With B2GP-PLYP-D3(BJ)//ωB97X-D3(BJ), we obtain for dissociative electron capture by gaseous CoClBr2 to give CoClBr⁻ and atomic bromine (remark: not checked against measurements) a thermochemical threshold at 0 K of -1.58 eV.
Calculations on SiCl2OC(CH3)(CHC(CH3)(O)) on CoSi(100) terminated by both Co and Si with rev-vdW-DF2 yield a d(Si–Cl) in the adsorbate of 2.10 angstrom.
With RPBE//rev-vdW-DF2, we obtain for the (100) surface of Mo5Si3 in I4/mcm (outer planes as cut: Mo2/Si2/Mo2/Mo2 at depths of 0.0/0.9/1.4/1.9 Å, axes: 9.7 × 9.7 × 4.9 Å) (remark: not checked against measurements) a work function of 3.80 eV.
With one-shot HSE06 on r2SCAN+rVV10 orbitals and geometries, we obtain for an M-phase (P21/c) HfO2 (010) film with 6 layers of metal ions and vacuum on both sides (in-plane lattice relaxed, with areas as cut, bare) (remark: not checked against measurements; the k-mesh can miss a band edge) an energy from the valence band maximum to the vacuum level (average of both surfaces) of 9.16 eV, an EA (average of both surfaces) of 3.51 eV and a calculated E_gap (counting any surface states) of 5.66 eV.
With r2SCAN on r2SCAN+rVV10 geometries, we obtain for the reaction Al-O + H2O → Al-OH + H-O of one molecule with one Al-O bond in Al2O3 in the amorphous state (at one 1.72 Å bond picked for a low transition state, with the attacked Al bonded to 4 O, and the leaving O to 3 Al at angles of 127° and 148° to the bond) (remark: barely checked against measurements; a learned potential made the glass; other bonds change too; probably about 0.2 eV too low, to judge by coupled cluster on molecules; the search is unsure in glasses with a metal; the attacked bond doesn't fully break; includes a lasting rearrangement of the glass; a higher saddle may lie on the way) an energy of the activated complex relative to the free gas and the bare glass of -0.18 eV.
Calculations on the sixth intermediate in the aqueous cleavage of the Si-N bond of Si(NH2)3-NHSi(OH)3 (a cluster model of silicon nitride) by HF with H3O⁺ (3 further explicit waters, etchant at 1 mol/L, its parts already together, associative path; at this point: adduct) with B3LYP-D4/C-PCM yield a Si-N bond distance (bond to the leaving group) of 1.939 angstrom.
With r2SCAN+rVV10, we obtain for 4L MoS2 in the AbA/CaC/AcA/CbC configuration (sites lettered from the bottom, anions in capitals) (remark: not checked against measurements) a layer-resolved CBM weight (layer 1, numbered bottom to top) of 0.00 %, a layer-resolved CBM weight (layer 2, numbered bottom to top) of 50 %, a layer-resolved CBM weight (layer 3, numbered bottom to top) of 50 % and a layer-resolved CBM weight (layer 4, numbered bottom to top) of 0.00 %.
Calculations on an O atom (bonded to 1 Ga and 3 Zn; 3.22 Å from the defect) at interstitial H (charge +1; as a hydroxyl; nearest metals Ga at 2.3 Å, Zn at 2.4 Å, Zn at 2.6 Å, In at 2.8 Å and In at 2.8 Å) in InGaZnO4 in the amorphous state with HSE06 on r2SCAN geometries (remark: such values missed their lab check; a learned potential made the glass; includes a lasting rearrangement of the glass) yield a C_Q(¹⁷O) of -3.98 MHz.